First-principles data

## Ba2SO in P4/mmm
r²SCAN+D3(BJ) results
remark: doubtful: it includes the strain energy of another functional's geometry
enthalpy of mixing ΔH_mix from the Fm-3m end members BaO and BaS: 226.9 meV atom⁻¹